Calculated properties

1. GeNbPt in P2_1/m: r2SCAN meta-GGA (remark: without LO-TO splitting) highest optical phonon frequency at Γ 259 cm-1
2. InAl3Sb4 in Pmm2, +1.6% uniaxial strain along [100], other dimensions held: PBEsol+D3 strain energy per atom 2.402 meV atom⁻¹, uniaxial stress (tension positive) 1.502 GPa